{"formula": "an O vacancy with added H and F near the interface of amorphous SiO2 on amorphous InGaZnO4 (model 2)", "case": "0.5 Å into the amorphous InGaZnO4 from interface 2", "xc": "DFT-HSE06", "remark": "one site in one model; shallow levels aren't counted", "stable charge across the gap of amorphous InGaZnO4 [e]": 2}
{"formula": "Al-site Ga near the a-Al2O3/a-InGaZnO4 interface", "case": "at a depth of 1.8 Å in amorphous Al2O3 from interface 1, 4-fold coordinated by O", "xc": "DFT-r2SCAN", "remark": "one site in one model; shallow levels aren't counted", "stable charge across the gap of amorphous InGaZnO4 [e]": 0.00}
{"formula": "V_O–H complex near the a-HfO2/a-InGaZnO4 interface", "case": "2.4 Å from interface 1 on the amorphous InGaZnO4 side", "xc": "DFT-HSE06", "remark": "one site in one model; shallow levels aren't counted; the passivant doesn't stay bonded at the defect; includes a wider rearrangement of the stack; its depth differs with its charge", "stable charge across the gap of amorphous InGaZnO4 [e]": 3}